## TiHf2NbO8 in Cmmm, neutral Li interstitial, 24-atom cell
r2SCAN+D3(BJ) results
M_tot per cell: 3 μ_B
maximum site-projected spin moment: 0.558 μ_B

## ilmenite LiNbO3, tin substitutional on lithium, 1 in 8
AM05 results
M_tot per cell: 0.998 μ_B
maximum site-projected spin moment: 0.469 μ_B

## trigonal ordered In0.5Al0.5B2N3 in P3m1, germanium substitutional on boron (site 1 of 4), 25% Ge
AK13 results
remark: doubtful: the moment doesn't fit the electron count, so bands are partly filled on this k-mesh
M_tot per cell: 0.877 μ_B
maximum site-projected spin moment: 0.235 μ_B

## orthorhombic Cs4Cu2SbBi in Amm2, zinc substitutional on copper, 25% Zn
N12 results
remark: doubtful: the moment doesn't fit the electron count, so bands are partly filled on this k-mesh
M_tot per cell: 0.731 μ_B
maximum site-projected spin moment: 0.051 μ_B

## trigonal RhAuSn2 in P-3m1, iron substitutional on rhodium, 1 in 9
PBEsol results
remark: doubtful
M_tot per cell: 1.449 μ_B

## orthorhombic TeOF2 in Pca2_1, nitrogen substitutional on oxygen, 25% N
optB88-vdW results
M_tot per cell: 1 μ_B
maximum site-projected spin moment: 0.558 μ_B

## tetragonal Rb3PtH5 in P4/mbm, neutral native rubidium interstitial, 36-atom cell
PBEsol results
remark: doubtful
M_tot per cell: 0.265 μ_B
maximum site-projected spin moment: 0.013 μ_B

## tetragonal LaVO4 in I4_1/amd, erbium substitutional on lanthanum, 1 in 6
LDA+U+SOC results
remark: doubtful
M_tot per cell: 2.765 μ_B
maximum site-projected spin moment: 2.727 μ_B
maximum absolute local orbital moment: 3.069 μ_B